Computed values

HfCoNi (space group P-4m2, tetragonal), 2 + 2 superlattice; PET-OMat-S (machine-learned potential); volume 13.6 Å³/atom
Ni4SiGe3 (space group Pm, monoclinic); vdW-DF-cx; volume 13.2 Å³/atom